Computed values

Formula; Space group; Functional; Result
WNi6Sb; Pmm2; r²SCAN; "elastic constant (C11) 379 GPa; elastic constant (C12) 137 GPa; elastic constant (C13) 158 GPa; elastic constant (C22) 367 GPa; elastic constant (C23) 170 GPa; elastic constant (C33) 357 GPa"
TiCoP; P21/m; r²SCAN; "elastic constant (C11) 409 GPa; elastic constant (C12) 143 GPa; elastic constant (C13) 129 GPa; elastic constant (C22) 376 GPa; elastic constant (C23) 153 GPa; elastic constant (C33) 385 GPa"
TiTaNiPt; P4mm; r²SCAN; "elastic constant (C11) 263 GPa; elastic constant (C12) 182 GPa; elastic constant (C13) 163 GPa; elastic constant (C33) 302 GPa; elastic constant (C44) 107 GPa; elastic constant (C66) 116 GPa"
TeS; P1; r2SCAN+rVV10; "elastic constant (C44) 18.5 GPa; elastic constant (C55) 25.3 GPa; elastic constant (C66) 9.6 GPa; elastic constant (C14) 7.0 GPa; elastic constant (C15) 1.3 GPa; elastic constant (C16) 1.8 GPa"
LaGa; Pm-3m; r²SCAN; "elastic constant (C11) 80.5 GPa; elastic constant (C12) 44.6 GPa; elastic constant (C44) 43.9 GPa"
CaSn3S4; Cmmm; r²SCAN; "elastic constant (C11) 104 GPa; elastic constant (C12) 19.6 GPa; elastic constant (C13) 56.2 GPa; elastic constant (C22) 139 GPa; elastic constant (C23) 19.3 GPa; elastic constant (C33) 101 GPa"
Y3CrC3; Cmcm; r²SCAN; "elastic constant (C44) 66.0 GPa; elastic constant (C55) 50.9 GPa; elastic constant (C66) 65.3 GPa"
TaNb2Mn3; P4/mmm; r²SCAN; "elastic constant (C11) 471 GPa; elastic constant (C12) 123 GPa; elastic constant (C13) 123 GPa; elastic constant (C33) 471 GPa; elastic constant (C44) 84.4 GPa; elastic constant (C66) 85.1 GPa"
C15H10CsNO4; P21; r2SCAN+rVV10; "elastic constant (C44) 1.9 GPa; elastic constant (C55) 11.7 GPa; elastic constant (C66) 4.7 GPa; elastic constant (C15) 2.3 GPa; elastic constant (C25) 0.1 GPa; elastic constant (C35) 4.9 GPa"
ordered RuSb1.5P0.5; Pm; r²SCAN; "elastic constant (C11) 259 GPa; elastic constant (C12) 87.7 GPa; elastic constant (C13) 94.0 GPa; elastic constant (C22) 228 GPa; elastic constant (C23) 39.3 GPa; elastic constant (C33) 312 GPa"
C14H12CdN4O5S2; C2/c; r2SCAN+rVV10; "elastic constant (C44) 7.2 GPa; elastic constant (C55) 10.1 GPa; elastic constant (C66) 9.8 GPa; elastic constant (C15) -11.7 GPa; elastic constant (C25) -7.0 GPa; elastic constant (C35) -2.7 GPa"
AgCr2O6; P-1; r2SCAN+U; "elastic constant (C11) 70.0 GPa; elastic constant (C12) 15.9 GPa; elastic constant (C13) 14.1 GPa; elastic constant (C22) 35.9 GPa; elastic constant (C23) 12.0 GPa; elastic constant (C33) 36.8 GPa"
Sr2NiAuSn4; Amm2; r²SCAN; "elastic constant (C11) 107 GPa; elastic constant (C12) 31.8 GPa; elastic constant (C13) 54.5 GPa; elastic constant (C22) 78.0 GPa; elastic constant (C23) 41.9 GPa; elastic constant (C33) 110 GPa"
ScHf5N4; C2/m; r²SCAN; "elastic constant (C44) 112 GPa; elastic constant (C55) 95.8 GPa; elastic constant (C66) 140 GPa; elastic constant (C15) -10.4 GPa; elastic constant (C25) 13.2 GPa; elastic constant (C35) 22.8 GPa"
BaAgFeF7; Cc; r2SCAN+U; "elastic constant (C44) 27.6 GPa; elastic constant (C55) 16.2 GPa; elastic constant (C66) 23.5 GPa; elastic constant (C15) 6.8 GPa; elastic constant (C25) 7.6 GPa; elastic constant (C35) 1.2 GPa"
C24H20FeN10O2; P-1; r2SCAN+rVV10; "elastic constant (C44) 21.6 GPa; elastic constant (C55) 9.2 GPa; elastic constant (C66) 13.7 GPa; elastic constant (C14) -4.8 GPa; elastic constant (C15) 1.9 GPa; elastic constant (C16) -7.5 GPa"